r²SCAN run on zinc-blende SiGe (space group F-43m), -1.6% (001) biaxial strain finished: elastic strain energy = 5.924 meV/atom, average in-plane stress (σxx + σyy)/2 (tensile > 0) = -2.802 GPa
PBE+D3(BJ) run on BN (space group F-43m), +0.5% biaxial strain in the (001) plane finished: elastic strain energy = 0.728 meV/atom, average in-plane stress (σxx + σyy)/2 (tensile > 0) = 4.387 GPa
GGA-PBEsol run on 3R-CuAlO₂, +1% (0001) biaxial strain finished: elastic strain energy = 1.681 meV/atom
PBEsol+D3(BJ) run on Al₃NP₂ (space group P3m1), +0.8% (11-20) biaxial strain finished: elastic strain energy = 1.352 meV/atom, average in-plane stress (σxx + σyy)/2 (tensile > 0) = 1.665 GPa
r2SCAN+SOC run on LaAuGe (space group P6₃mc), +1.5% biaxial (0001) strain at constant perpendicular cell length finished: elastic strain energy = 7.659 meV/atom, average in-plane stress (σxx + σyy)/2 (tensile > 0) = 3.357 GPa
GGA-PBE run on B3 BeSe, ε_[110] = +1.2%, uniaxial finished: elastic strain energy = 1.057 meV/atom, σ (uniaxial, tension positive) = 1.583 GPa
PET-MAD-S 1.6 (machine-learned potential) run on Al, +1.5% (001) biaxial strain finished: elastic strain energy = 2.068 meV/atom, average in-plane stress (σxx + σyy)/2 (tensile > 0) = 1.495 GPa
vdW-DF-cx run on beta-Li₃Sb, ε_[111] = +0.5%, uniaxial finished: elastic strain energy = 0.123 meV/atom, σ (uniaxial, tension positive) = 0.449 GPa